Simulation summary

When L21 MnFe2Si is calculated with DFT (PBEsol), the bulk modulus B is 265 GPa.

We ran DFT (PBEsol) on Ta5Co in P4/mmm and found that its bulk modulus B is 218 GPa.

We ran DFT (r2SCAN) on Y3InN in Pm-3m and found that its bulk modulus B is 92 GPa.

We ran MACE-MPA-0 (machine-learned potential) on Ca2CoPt3 in R-3m (remark: not the ground state) and found that its bulk modulus B is 108 GPa.

We ran PET-OMat-S (machine-learned potential) on Sn3P4 in P-43m and found that its bulk modulus B is 39 GPa.

We ran PET-OMAD-S (machine-learned potential) on Ti5Nb4Al in P4/mmm and found that its bulk modulus B is 115 GPa.

We ran DFT (r2SCAN) on NbCu3 in Fm-3m and found that its bulk modulus B is 176 GPa.

When niobium metal is calculated with DFT (r2SCAN), the bulk modulus B is 177 GPa. As measured, Nb (Im-3m) has a bulk modulus of 169 GPa (298 K, isothermal, ultrasonic).

When CdMg4S2Se3 in I-4m2 is calculated with PBEsol+D3(BJ), the bulk modulus B is 54 GPa.

When La2ScInO6 in C2/m is calculated with SevenNet-l3i5 (machine-learned potential), the bulk modulus B is 142 GPa.

We ran DFT (LDA) on LiAl2 in Fm-3m and found that its bulk modulus B is 50 GPa.

When Hf2SnGeO8 in Cmmm is calculated with DFT (r2SCAN), the bulk modulus B is 230 GPa.

When Sc2Rh4PbAl in P4/mmm is calculated with DFT (r2SCAN), the bulk modulus B is 167 GPa.

We ran DFT (r2SCAN) on LiMgPtPb in F-43m and found that its bulk modulus B is 81 GPa.

When HfRh3B in Pm-3m (keeping the LaRh3B lattice) is calculated with DFT (PBEsol), the bulk modulus B is 146 GPa.

When SrRuCuZn in R3m is calculated with PET-OMat-S (machine-learned potential), the bulk modulus B is 56 GPa.

When Cs2WI6 in Fm-3m is calculated with DFT (PBEsol), the bulk modulus B is 13 GPa.

When MgHgSi2As4 in Aem2 is calculated with PET-OMAD-S (machine-learned potential), the bulk modulus B is 59 GPa.

When PdAgSn4 in P4/mmm is calculated with hybrid DFT (HSE06), the bulk modulus B is 71 GPa.

When CuAgAsO3 in Pc is calculated with DFT (PBEsol), the bulk modulus B is 78 GPa.

When Mg2Cd2SSe2Te in Amm2 is calculated with PET-OMat-S (machine-learned potential), the bulk modulus B is 43 GPa.

When Cd3SbBr3 in Pm-3m is calculated with PET-OMat-S (machine-learned potential), the bulk modulus B is 35 GPa.

We ran rigid-ion Morse (force field) on LiZn2ScO4 in Aem2 (remark: doubtful: it relaxed to a cell whose proportions differ from the given one's by over 8%) and found that its bulk modulus B is 94 GPa.

We ran MACE-MPA-0 (machine-learned potential) on MnCd2Bi3S6 in C2/m (remark: not the ground state) and found that its bulk modulus B is 51 GPa.

When Hf6SnSi in Pm-3 (keeping the Hf6WSi lattice) is calculated with DFT (PBEsol), the bulk modulus B is 142 GPa.

We ran MACE-MPA-0 (machine-learned potential) on Ag7Ga in Fmmm and found that its bulk modulus B is 76 GPa.

We ran PET-OMAD-S (machine-learned potential) on PdSi in C2/m (on the lattice of NiSi) and found that its bulk modulus B is 436 GPa.

We ran DFT (PBEsol) on CaAl2P2 in P6_3/mmc and found that its bulk modulus B is 71 GPa.

When KBiHf2O6 in R3 is calculated with MACE-MPA-0 (machine-learned potential), the bulk modulus B is 99 GPa.

When Ge4SO7 in R3 is calculated with PET-OMat-S (machine-learned potential), the bulk modulus B is 105 GPa.

We ran r²SCAN+D3(BJ) on C18H14N2O2Se2 in P21/c and found that its bulk modulus B is 15 GPa.

We ran PET-OMat-S+D3(BJ) (machine-learned potential) on W4S6TeSe in P1 and found that its bulk modulus B is 56 GPa.